DFT results

In$_7$P$_4$As$_3$ [No. 8], under biaxial strain of +2.4% in the (001) plane, other dimensions fixed | PBEsol | mean distance to the closest neighbouring atom 2.595 Å | shortest bond length from P to its first coordination sphere 2.575 Å | longest P bond length in the first coordination shell 2.607 Å
ScInN2 [R-3m] | HSE06 (remark: doubtful: it includes the strain energy of another functional's geometry) | ΔE relative to the P3m1 configuration 8.304 meV atom⁻¹
silicon phosphide, ultrathin sheet | LAK (remark: doubtful) | electron effective mass m* 0.28 m_e
InAlN2 [Pmc21] | BLYP | calculated min. direct gap 1.398 eV [lab value: Al0.5In0.5N (alloy, wurtzite, P63mc): optical gap 2.56 eV (film, sputtered on sapphire, degenerate n-type 10^20-10^21 cm-3, Burstein-Moss shifted)]
ordered Sc$_{0.5}$Ga$_{0.5}$N [No. 156] | GW (G0W0@PBE) | calculated min. direct gap 3.194 eV
CaCuOSe [No. 47] | PBE+U (remark: doubtful) | D(E) averaged from about 0.2 eV below to about 0.2 eV above E$_F$ 0.364 states/eV per atom
GeS, sheet | r2SCAN | EA 3.11 eV
RhAl2 [Fm-3m] | LDA (VWN) | D(E) averaged from about 0.2 eV below to about 0.2 eV above E$_F$ 0.476 states/eV per atom | Fermi-surface average of v$_F$ 8.056 10⁵ m/s